ZnAl4O7 (C2/c, monoclinic), V_Al (q = 0) center (site 2 of 2), 48-atom cell, chemical potentials of the pure elements by DFT-PBEsol (remark: doubtful: the cell isn't fully relaxed) => defect formation energy 12.84 eV
Ta4In(100) surface (C2/m, monoclinic), thickness t = 6.8 Å by DFT-PBEsol (remark: doubtful: the cells may differ in a second way, such as a distortion that only some of them made, so their differences needn't come from the stated change) => surface formation energy 3.62 J/m^2
Al6PAs3Sb2 (Pm, monoclinic) by DFT-HSE06 => calculated largest E_g near the Fermi energy 1.478 eV, calculated E_LUMO − E_HOMO 1.478 eV
Ta2Nb4MoW5 (Cm) by DFT-r2SCAN => average distance between Mo and its 8 nearest neighbours 2.786 Å, average distance between W and its 8 nearest neighbours 2.794 Å
Mg3La3Cu3As2P4 (Cm, monoclinic) by DFT-r2SCAN => crystallographic density D_x 4.992 g/cm³, mean nearest-neighbor separation 2.588 Å, lattice parameter a 7.249 Å, unit-cell parameter b 12.55 Å, unit cell dimension c 6.977 Å, conventional unit cell angle β 90.07 deg
RuRhZnSn (F-43m) by DFT-PBEsol => minimum optical phonon frequency ω_min at the Γ point (imaginary modes negative) 171.4 1/cm
Al4PAsSb2(11-20) surface (P3m1, trigonal), thickness t = 10.3 Å by optB88-vdW (remark: doubtful: it includes the strain energy of another functional's geometry) => surface formation energy 0.61 J/m^2
VNi6Ge6 (P6/mmm), (10-11) surface, 11.3 Å film by DFT-r2SCAN => mean nearest-neighbor separation 2.402 Å, slab thickness between the outermost nuclei 10.13 Å, shortest nearest-neighbor distance 2.325 Å
Sr2HgGe (Fm-3m), (110) surface, 5.5 Å film by DFT-r2SCAN => surface formation energy 0.60 J/m^2
V8Ga2C3N3 (P-3m1, trigonal) by DFT (LDA) => density of states N(E) averaged over approximately E_F ± 0.4 eV 0.622 states/eV per atom
Rh3Ga (Pm-3m), (111) surface, 8.8 Å film by PET-OMat-S (machine-learned potential) => surface formation energy 1.51 J/m^2
Ti2CSb(11-20) surface (R-3m, rhombohedral), thickness t = 8.0 Å by rev-vdW-DF2 => density of states N(E) averaged over approximately E_F ± 0.2 eV 0.759 states/eV per atom
Al6Ge5 (R-3c), Cd substituting for Ge (6-fold site), 1 in 20 by r²SCAN+rVV10+SOC (remark: doubtful: it includes the strain energy of another functional's geometry) => substitutional energy 1.47 eV
Mg4In2N (I41/amd, tetragonal) by MACE-MPA-0 (machine-learned potential) (remark: without LO-TO splitting) => top zone-centre optical mode 400 1/cm
In5AlP2As4 (P3m1), Te substituting for P (next to 3 Al and 1 In), 1 in 8 by OFR2 (remark: doubtful: it includes the strain energy of another functional's geometry) => substitutional energy 0.37 eV
Pt2AuAg3(0001) surface (P-3m1, trigonal), thickness t = 21.2 Å by DFT-r2SCAN => surface formation energy 1.05 J/m^2